Simulation summary

crystal; symmetry; experimental value; method; double refraction; refractive index (RI)
CsBa2LuS4; Cmmm; -; r2SCAN, of the electrons alone; 0.037; 2.147
InF3; R-3c; refractive index 1.453 (at 589 nm); HSE06, of the electrons alone, at long wavelengths; 0.005; 1.430
delafossite AgAlO2; R-3m; -; HSE06, of the electrons alone, at long wavelengths; 0.100; 2.206
K2AuSb; Cmcm; -; r2SCAN, of the electrons alone, at long wavelengths; 0.736; 2.640